First-principles data

HfZr3Se6Te2 [P3m1], +1.5% biaxial strain in the (0001) plane, other dimensions held
functional: r2SCAN+D3(BJ)
mean distance to the nearest neighbour: 2.731 Å
shortest distance from Te to its first shell of neighbours: 2.888 Å
longest distance from Te to its first shell of neighbours: 2.913 Å

Rh2MnAl [P4/mmm]
functional: WC
net moment: 1.01 μB/atom

Zn2Ga3ScO8 [R-3m]
functional: r2SCAN meta-GGA
density: 5.682 g/cm³
mean distance to the nearest neighbour: 1.989 Å
lattice constant a: 5.933 Å
lattice constant c: 14.75 Å
mean distance from the Sc site to its 6 nearest neighbours: 2.083 Å

VIr3 [Pm-3m], at 3 GPa
functional: BEEF-vdW
lowest optical phonon at the zone centre (negative if imaginary): 119.0 cm⁻¹

InNaSiO4 [#82]
functional: SCAN0
theoretical band gap: 5.52 eV

ZnIn2Ba3 [#123]
functional: AM05
energy of formation: -0.30 eV/atom

NaGdSe2 [R-3m], -2.4% biaxial strain in the (0001) plane, other dimensions held
functional: HSE06 hybrid DFT
largest spin moment on one atom: 7.032 μB
energy relative to the unstrained cell: 11.13 meV/atom
mean in-plane stress, positive in tension: -2.981 GPa

PbSrCl4 [#123]
functional: rSCAN
mean electron mass: 0.44 m_e

GaInBAs3 [#44]
functional: LAK
theoretical smallest direct gap: 0.604 eV

PtTaSi [#186]
functional: DFT-LDA
theoretical band gap: 0.00 eV

Li2KSb [#166]
functional: DFT-LDA
lowest optical phonon at the zone centre (negative if imaginary): 79.48 cm⁻¹

WZnO4 [#88]
functional: HSE06 hybrid DFT
theoretical smallest direct gap: 3.597 eV